DFT results

Formula  Space group  System  Functional  Remark  Result
amorphous mixed oxide of indium, gallium and zinc in the atomic proportions 10:1:1  -  Ga atom (bonded to 4 O; 3.44 Å from the defect) at interstitial H (charge -1; as H on metal; nearest metals In at 1.9 Å, In at 2.3 Å, In at 2.9 Å, Ga at 3.1 Å and Ga at 3.4 Å)  HSE06 on r2SCAN geometries  such values missed their lab check; a learned potential made the glass; usually not the lowest form at this charge  quadrupole coupling C_Q of ⁷¹Ga -10.5 MHz
a-InGaO (In:Ga = 1:2)  -  O atom (neighbours Ga at 1.92 Å (which has 6 O), In at 2.08 Å (6 O), In at 2.13 Å (5 O); 3.02 Å from the defect) at interstitial H (charge -1; as H on metal; nearest metals In at 1.8 Å, Ga at 2.1 Å, Ga at 3.1 Å, Ga at 3.4 Å and Ga at 3.7 Å)  LAK on r2SCAN geometries  such values missed their lab check; a learned potential made the glass; usually not the lowest form at this charge  quadrupole coupling C_Q of ¹⁷O 4.52 MHz; field-gradient asymmetry η 0.40
LiIrIn2  Fm-3m  (110) top surface, current along [1-10], single crystal with fully diffuse surfaces  r2SCAN + a Boltzmann size-effect model  not checked against measurements; its bulk resistivity comes from a calculation that missed its lab check  thin-film resistivity at 295 K (5 nm thick) 15.9 μΩ cm; thin-film resistivity at 295 K (10 nm thick) 12.6 μΩ cm; thin-film resistivity at 295 K (20 nm thick) 10.7 μΩ cm
gaseous ZnI  -  name: zinc monoiodide  B2GP-PLYP-D3(BJ)//ωB97X-D3(BJ)  not checked against measurements; probably a little low, as the bonds to iodine come out too short  vertical electron affinity 1.89 eV; anion vertical detachment energy 2.58 eV